DFT results

[r²SCAN+U] monoclinic V3Si2O8 (C2, No. 5): energy of formation = -2.68 eV per atom
[r²SCAN+rVV10] monoclinic Sb3S4 (P21/m, No. 11): density = 4.50 g/cm³, energy above competing phases = 115 meV/atom, cohesive energy = 3.14 eV/atom, states at Fermi level = 0.13 per eV per atom